Simulation summary

With DFT-HSE06, we obtain for a (11-20)-oriented surface of ZrHf₂C₂N in P3m1, No. 156 (8.1 Å film) an electronic DOS in a window of about ±0.2 eV centered on the Fermi energy of 0.159 states/eV per atom. With WC, we obtain for a (110)-oriented surface of intermetallic TiPdNiSn in F-43m, No. 216 (6.6 Å film) an electronic DOS in a window of about ±0.2 eV centered on the Fermi energy of 0.957 states/eV per atom. With DFT-r2SCAN, we obtain for the (100) surface of Zr2Zn3 in Fdd2 (9.3 Å film) an electronic DOS in a window of about ±0.2 eV centered on the Fermi energy of 1.155 states/eV per atom. With r2SCAN+rVV10, we obtain for Ti₄C₂GeSn in P-6m2, No. 187 an electronic DOS in a window of about ±0.2 eV centered on the Fermi energy of 0.395 states/eV per atom. With DFT-HSE06, we obtain for strontium gold arsenide (SrAuAs) in P-6m2, No. 187 an electronic DOS in a window of about ±0.2 eV centered on the Fermi energy of 0.025 states/eV per atom. With vdW-DF-C09, we obtain for a (100)-oriented surface of intermetallic In₃Ga₂Sn₂ in C2/m, No. 12 (10.2 Å film) (remark: doubtful) an electronic DOS in a window of about ±0.2 eV centered on the Fermi energy of 0.426 states/eV per atom. With r2SCAN+rVV10, we obtain for a (11-20)-oriented surface of intermetallic CoCu₃In₆ in P3m1, No. 156 (8.9 Å film) (remark: doubtful) an electronic DOS in a window of about ±0.2 eV centered on the Fermi energy of 0.366 states/eV per atom. Calculations on a (11-20)-oriented surface of intermetallic ScAuGa in P6₃/mmc, No. 194 (8.8 Å film) with mBEEF yield an electronic DOS in a window of about ±0.2 eV centered on the Fermi energy of 0.544 states/eV per atom. Calculations on a (110)-oriented surface of intermetallic MgSc₂Pd₃ in P4/mmm, No. 123 (9.3 Å film) with DFT-r2SCAN yield an electronic DOS in a window of about ±0.2 eV centered on the Fermi energy of 0.500 states/eV per atom. With HSEsol, we obtain for a (010)-oriented surface of Ni₂Sr₂As₂N in C2/m, No. 12 (5.9 Å film) an electronic DOS in a window of about ±0.2 eV centered on the Fermi energy of 0.407 states/eV per atom. Calculations on a (010)-oriented surface of niobium iridium palladium silicide (Nb₂IrPdSi₂) in Pmc2₁, No. 26 (22.0 Å film) with vdW-DF3-opt1 yield an electronic DOS in a window of about ±0.2 eV centered on the Fermi energy of 0.672 states/eV per atom. With HSE06+D3(BJ), we obtain for an ultrathin sheet of tantalum telluride (TaTe₂) in R3m, No. 160 (3 layers) an electronic DOS in a window of about ±0.2 eV centered on the Fermi energy of 0.739 states/eV per atom. With DFT-HSE06, we obtain for a (10-11)-oriented surface of scandium hafnium nitride (Sc₄HfN₄) in R-3m, No. 166 (5.5 Å film) an electronic DOS in a window of about ±0.2 eV centered on the Fermi energy of 0.490 states/eV per atom. Calculations on a (100)-oriented surface of intermetallic ScZn₂Ga₂ in I4/mmm, No. 139 (3.9 Å film) with DFT-HSE06 yield an electronic DOS in a window of about ±0.2 eV centered on the Fermi energy of 0.279 states/eV per atom. With DFT-r2SCAN, we obtain for a (100) surface slab of intermetallic Sc₂Zn₂Sn (about 10 Å thick (on the ordered crystal's own axes), with Hf for the outermost Sc) an electronic DOS in a window of about ±0.2 eV centered on the Fermi energy of 0.741 states/eV per atom. With OFR2, we obtain for intermetallic VCr₂ in Cmcm, No. 63 an electronic DOS in a window of about ±0.2 eV centered on the Fermi energy of 0.540 states/eV per atom. With DFT (LDA), we obtain for the (100) surface of Ti5ZnGa2 in I4/mmm (6.0 Å film) an electronic DOS in a window of about ±0.2 eV centered on the Fermi energy of 1.614 states/eV per atom. Calculations on a (101) surface slab of lutetium bismuth oxide (Lu₂BiO₂) (about 7 Å thick (on the ordered crystal's own axes), with Y for the outermost Lu) with DFT-PBEsol yield an electronic DOS in a window of about ±0.2 eV centered on the Fermi energy of 0.211 states/eV per atom. Calculations on an ultrathin sheet of TaHf₂SSe₅ in Cm, No. 8 (2 layers) with rVV10 yield an electronic DOS in a window of about ±0.2 eV centered on the Fermi energy of 0.341 states/eV per atom. Calculations on the (001) surface of YRu4P2 in P42/mnm (9.4 Å film) with DFT-PBEsol yield an electronic DOS in a window of about ±0.2 eV centered on the Fermi energy of 1.055 states/eV per atom. With GAM, we obtain for a (100)-oriented surface of intermetallic Ni₄ZnAl in C2/m, No. 12 (15.3 Å film) an electronic DOS in a window of about ±0.2 eV centered on the Fermi energy of 0.865 states/eV per atom. With DFT-r2SCAN, we obtain for SrCa2Pd2 in P4/mbm (remark: doubtful) an electronic DOS in a window of about ±0.2 eV centered on the Fermi energy of 0.292 states/eV per atom. Calculations on a (10-10)-oriented surface of intermetallic CaY₂Cu₆ in P6/mmm, No. 191 (12.5 Å film) with r2SCAN+SOC (remark: doubtful) yield an electronic DOS in a window of about ±0.2 eV centered on the Fermi energy of 0.592 states/eV per atom. Calculations on a (100)-oriented surface of titanium aluminum nitride (TiAlN) in I-4m2, No. 119 (4.2 Å film) with DFT (LDA) yield an electronic DOS in a window of about ±0.2 eV centered on the Fermi energy of 0.830 states/eV per atom. With DFT-PBEsol, we obtain for intermetallic TiCrIrZn in F-43m, No. 216 an electronic DOS in a window of about ±0.2 eV centered on the Fermi energy of 0.263 states/eV per atom, a Fermi velocity averaged over the Fermi surface of 2.295 10⁵ m/s, a spin polarization P close to the Fermi level of -69.54 %, a Voigt–Reuss–Hill shear modulus of 92.62 GPa, a Young's modulus (Voigt–Reuss–Hill average) of 239.9 GPa and a C11 of 268.0 GPa. With DFT-HSE06, we obtain for Co8Al in I4/mmm an electronic DOS in a window of about ±0.2 eV centered on the Fermi energy of 0.374 states/eV per atom, a spin polarization P close to the Fermi level of -40.59 % and a maximum spin magnetic moment on a single atom of 1.877 μ_B. With DFT-r2SCAN, we obtain for a (001) surface slab of intermetallic PtNi₂ (about 11 Å thick, with Fe for the outermost Ni) an electronic DOS in a window of about ±0.2 eV centered on the Fermi energy of 0.976 states/eV per atom, a spin polarization P close to the Fermi level of -77.83 % and a maximum spin magnetic moment on a single atom of 3.420 μ_B. With DFT-r2SCAN, we obtain for a (110)-oriented surface of intermetallic Nb₅IrRh₄ in P4/mmm, No. 123 (8.0 Å film) an electronic DOS in a window of about ±0.2 eV centered on the Fermi energy of 0.970 states/eV per atom. With DFT-r2SCAN, we obtain for intermetallic MgZr₃Rh₄ in R-3m, No. 166 an electronic DOS in a window of about ±0.2 eV centered on the Fermi energy of 0.773 states/eV per atom. With DFT-HSE06, we obtain for the (110) surface of Nb3W2Mo in P4mm (9.0 Å film) an electronic DOS in a window of about ±0.2 eV centered on the Fermi energy of 0.695 states/eV per atom. With sX-LDA, we obtain for a (11-20)-oriented surface of indium gold antimonide (InAu₂Sb) in P-6m2, No. 187 (6.5 Å film) (remark: doubtful) an electronic DOS in a window of about ±0.2 eV centered on the Fermi energy of 0.502 states/eV per atom. With DFT-PBEsol, we obtain for a (100)-oriented surface of intermetallic CrRh₃ in I4/mmm, No. 139 (7.5 Å film) an electronic DOS in a window of about ±0.2 eV centered on the Fermi energy of 1.466 states/eV per atom, a spin polarization P close to the Fermi level of 16.93 % and a maximum spin magnetic moment on a single atom of 2.588 μ_B.